Computed values

Q: What does r²SCAN+rVV10 give for trigonal Ga₃Hg₃₃LiSe₃₆ (space group P31m)?
A: The crystal density is 7.70 g/cm3, the ΔE vs. competing phases is 64 meV per atom, the cohesion energy is 2.07 eV per atom and the density of states at the Fermi energy is 0.17 per eV per atom.

Task: estimate the r²SCAN+rVV10 result for triclinic N₂OTi₂ (space group P1).
Answer: net spin moment 0.00 Bohr magnetons per atom

Task: estimate the HSE06 result for orthorhombic As₄In₄Te₅Zn₅ (space group Imm2).
Answer: calculated direct band gap 1.19 eV

Task: estimate the r²SCAN result for rhombohedral C₂VZr (space group R-3m).
Answer: crystal density 6.34 g/cm3, ΔE vs. competing phases 147 meV per atom, cohesion energy 7.05 eV per atom and density of states at the Fermi energy 0.43 per eV per atom

Q: What does a learned potential, quasi-harmonic to first order, on a structure that the potential relaxed and DFT didn't give for monoclinic F₂O₁₂Y₈ (space group C2/m)?
A: The average linear thermal expansion coefficient at 300 K (machine-learning potential) is 10.1 ×10⁻⁶ K⁻¹, the mean linear thermal expansion coefficient from 300 to 1000 K predicted by a machine-learning potential is 11.4 ×10⁻⁶ K⁻¹, the thermodynamic Grüneisen parameter at 300 K computed with a machine-learned interatomic potential is 1.76 and the thermal pressure coefficient at 300 K from a machine-learning potential is 4.45 MPa/K.

Task: estimate the the study of a defect (r²SCAN, against HSE06's band edges, with one trapped carrier's self-interaction removed) result for an oxygen-for-nitrogen substitution (ON) in chalcopyrite BeGeN₂.
Answer: defect formation energy E_f (EF at midgap, most favorable chemical potentials) 1.68 eV

Q: What does r²SCAN+rVV10 give for InW3Te3 (space group P63/m)?
A: The formation energy is -0.08 eV per atom.

Task: estimate the r²SCAN result for tetragonal Br₂I₂K₂Mg (space group I4/mmm).
Answer: net spin moment 0.00 Bohr magnetons per atom